Calculated properties

Calculations on an O atom (bonded to 3 In and 1 Zn; 2.75 Å from the defect) at interstitial H (charge -1; as H on metal; nearest metals Zn at 1.8 Å, Ga at 1.8 Å, In at 2.1 Å, In at 2.7 Å and Zn at 3.1 Å) in amorphous InGaZnO4 with r2SCAN (remark: such values missed their lab check; a learned potential made the glass; usually not the lowest form at this charge; the sign means little, as η is near 1) yield a quadrupole coupling C_Q of ¹⁷O of -1.69 MHz and a field-gradient asymmetry η of 0.92.
Calculations on interstitial O (O_i) in corundum (Al2O3) (charge 0, atom: O with 1 O at 1.47 Å and 2 Al at 1.84 to 1.92 Å, part of the defect) with HSE06 ΔSCF on r2SCAN geometries (remark: such values missed their lab check) yield a core-level O 1s binding-energy shift (relative to the perfect crystal) of 1.60 eV.